Computed values

gallium dangling bond back-bonded to three arsenic atoms near the interface of HfO2 with the (110) surface of GaAs, 1.0 Å into the GaAs from interface 2, the lower (110) face of GaAs against HfO2, total charge 0, reaction: Ga• + HCl → Ga-Cl + H by r²SCAN+rVV10 (remark: one path at one site in one model; the released atom ends up bonded, not free; not checked against measurements) => EIS − E(DB⁰) − E(HCl, gas) 0.70 eV, apparent reaction barrier measured from the isolated neutral dangling bond and gaseous HCl 0.87 eV, FS energy referenced to the separated reactants, neutral dangling bond and gas-phase HCl -0.36 eV
Si dangling bond (Si₂Ge back-bonds) near the interface of HfO2/SiO2 with Si0.75Ge0.25(001) strained to the Si lattice, 0.4 Å into the Si0.75Ge0.25 from interface 1, the upper (001) face of Si0.75Ge0.25 against SiO2, total charge 0, reaction: Si• + HCl → Si-Cl + H by DFT-HSE06 (remark: one path at one site in one model; the released atom ends up bonded, not free; an end point may not be fully relaxed; not checked against measurements) => EIS − E(DB⁰) − E(HCl, gas) -0.40 eV, apparent reaction barrier measured from the isolated neutral dangling bond and gaseous HCl 0.88 eV